Q: What does WC give for tetragonal ordered Sc0.5In0.5N (P4/mmm) (remark: doubtful: it includes the strain energy of another functional's geometry)?
A: The energy of mixing ΔE_mix (reference states: InN and ScN, both in space group Fm-3m) is 75.49 meV atom⁻¹.